Calculated properties

compound & case & method & remark & Co 2p3/2 binding energy shift relative to the substrate peak [eV] & initial-state part of BE(Co 2p3/2) − BE(substrate Co 2p3/2) [eV] & Co 2p3/2 final-state shift vs. the substrate line [eV] \\
\hline
adsorbate-free Co(0001) & surface Co atom (bonded to 9 Co, and to C and Al of the adsorbate; 0.1 Å above the adsorbate-free surface's top heavy atom) beside the adsorbed product of the step AlMe* → Al* + Me* (earlier: AlMe3 monomer dissociates at its bond to Me, then the fragment gives Me to the face), coverage 1.19 per nm² & r²SCAN ΔSCF on r²SCAN+rVV10 geometries & its lab check passed, but had no case like this; the product may have lower forms; about the mean of a spin-split line & -0.11 & -0.06 & -0.05 \\